With PET-OMat-S (machine-learned potential), we obtain for ordered Sc0.5In0.5N (No. 12) an atomic volume of 12 Å^3/atom. With DFT (r2SCAN), we obtain for WAs2 (C2/m) (remark: without LO-TO splitting) a highest optical phonon frequency at Γ of 292 cm-1. Calculations on GaPt2Zr2Sb (No. 122) (+0.8% strain applied along the [110] axis) with hybrid DFT (HSE06) yield a calculated direct band gap of 1.371 eV. With DFT (PBEsol), we obtain for Zn4CsP2As (No. 123) a VRH shear modulus G of 26.01 GPa, a modulus of elasticity (Hill average) of 64.68 GPa, an elastic stiffness constant C11 of 107.8 GPa, an elastic stiffness constant C12 of 14.99 GPa, an elastic stiffness constant C13 of 21.51 GPa and an elastic stiffness constant C33 of 58.33 GPa.